First-principles data

rev-vdW-DF2//r²SCAN+rVV10 run on TiN(111) slab with F adatoms filling all the positions that would continue the N sublattice, MoOCl4 adsorbed, 0.93 nm² surface unit cell (remark: not checked against measurements; includes a rearrangement of the surface) finished: E_ads of the molecule (negative = bound) = -0.52 eV
optB88-vdW//r²SCAN+rVV10 run on (110) face of tungsten with a half monolayer of atomic oxygen adsorbed in threefold hollow positions (2×1 periodicity), tetrakis(dimethylamido)hafnium adsorbed on a full inhibitor layer of aniline (bound by aniline → C6H6N* + ½ H2; 3.5 per nm²), less one molecule per cell,, 1.70 nm² surface unit cell (remark: not checked against measurements) finished: E_ads of the molecule (negative = bound) = -1.31 eV
r²SCAN+rVV10 run on pristine Cu(111), (tert-butylimido)tris(dimethylamido)tantalum adsorbed, 1.48 nm² surface unit cell finished: E_ads of the molecule (negative = bound) = -2.03 eV
rev-vdW-DF2//r²SCAN+rVV10 run on pristine Ru(0001), RuO4 adsorbed on a full inhibitor layer of benzenethiol (bound by PhSH → C6H5S* + ½ H2; 1.9 per nm²), less one molecule per cell,, 1.57 nm² surface unit cell (remark: not checked against measurements) finished: E_ads of the molecule (negative = bound) = -4.04 eV
rev-vdW-DF2//r²SCAN+rVV10 run on a-Si3N4 with an areal density of 4.3 per nm² for NH2 and 4.3 per nm² for NH, tricarbonyl(trimethylenemethane)ruthenium adsorbed on a full inhibitor layer of phenol (bound by phenol → C6H5O* + H*; 1.7 per nm²), less one molecule per cell,, 1.16 nm² surface unit cell (remark: not checked against measurements; one patch of a glass that a learned potential made; the slab has a lower form) finished: E_ads of the molecule (negative = bound) = -0.65 eV
ωB97M-V//r²SCAN+rVV10 run on clean a-HfO2 surface, tricarbonyl(trimethylenemethane)ruthenium adsorbed on a full inhibitor layer of aniline (bound by aniline → C6H6N* + H*; 1.7 per nm²), less one molecule per cell,, 1.19 nm² surface unit cell (remark: not checked against measurements; one patch of a glass that a learned potential made; the reference layer relaxed to a lower form) finished: E_ads of the molecule (negative = bound) = -1.13 eV
HSE06-D3(BJ)//r²SCAN+rVV10 run on amorphous SiO2 with 4.1 OH per nm², (cyclopentadienyl)tris(dimethylamido)zirconium adsorbed on a full inhibitor layer of (dimethylamino)trimethylsilane (bound by SiMe3(NMe2) + H* → SiC3H9* + C2H7N; 2.8 per nm²), less one molecule per cell,, 1.45 nm² cell (remark: not checked against measurements; one patch of a glass that a learned potential made; the slab has a lower form) finished: E_ads of the molecule (negative = bound) = -0.85 eV
optB88-vdW//r²SCAN+rVV10 run on Co native oxide surface model: wurtzite CoO(0001), 5.7 OH/nm², all bridging, MoCl5 adsorbed on a full inhibitor layer of 3-hexyne (bound by hexyne + H* → C6H11*; 2.8 per nm²), 1.40 nm² surface unit cell (remark: not checked against measurements; the adsorbed precursor is ionized, so this holds only at about one per cell; this method nearly closes the oxide's gap) finished: E_ads of the molecule (negative = bound) = -1.25 eV
optB88-vdW//r²SCAN+rVV10 run on amorphous Al2O3 with 7.2 F per nm², HfCl4 adsorbed on a full inhibitor layer of aniline (bound by aniline → aniline*; 0.9 per nm²), 1.11 nm² cell (remark: not checked against measurements; one patch of a glass that a learned potential made; the slab has a lower form) finished: E_ads of the molecule (negative = bound) = -1.36 eV
rev-vdW-DF2//r²SCAN+rVV10 run on hydroxylated hexagonal La2O3(0001), with 10.0 OH per nm², MoF6 adsorbed, 1.20 nm² cell (remark: not checked against measurements; includes a surface proton's move; the slab has a lower form; the surface has many forms, and lower ones may exist) finished: E_ads of the molecule (negative = bound) = -3.10 eV
r²SCAN+rVV10 run on OH-terminated amorphous Ta2O5 (4.7 OH nm⁻²), (1,3-cyclohexadiene)(p-cymene)ruthenium adsorbed, 1.27 nm² surface unit cell (remark: not checked against measurements; one patch of a glass that a learned potential made; the slab has a lower form) finished: E_ads of the molecule (negative = bound) = -1.50 eV
rev-vdW-DF2//r²SCAN+rVV10 run on hydroxylated monoclinic ZrO2(-111) with 4.5 bridging OH nm⁻², H2 adsorbed on a full inhibitor layer of ethanol (bound by EtOH + OH* → C2H5O* + H2O; 4.5 per nm²), 1.33 nm² surface unit cell (remark: r2SCAN+rVV10 missed its lab check on layers' densities and losses) finished: E_ads of the molecule (negative = bound) = -0.10 eV